Computed values

r2SCAN+rVV10 gives a short-circuited Mo(110)/Hf0.5Zr0.5O2(001)/Mo(110) capacitor with a polar Pca2_1 film (8 cation planes thick, ordered alloy, bcc Mo strained to fit the film, abrupt single-domain model, polarization counted from cubic fluorite, with 1/6 O added for each outermost cation at its top interface, polarized toward the top interface, at the interface that the polarization points away from) (remark: not checked against measurements) an areal density of O(film)–Mo(electrode) contacts of 18.9 per nm², a shortest distance from a film oxygen atom to an electrode molybdenum atom of 2.06 Å, an avg. contact length, film O to electrode Mo of 2.19 Å, an areal density of Hf(film)–Mo(electrode) contacts of 12.6 per nm², a shortest distance from a film hafnium atom to an electrode molybdenum atom of 2.94 Å and an avg. contact length, film Hf to electrode Mo of 3.41 Å.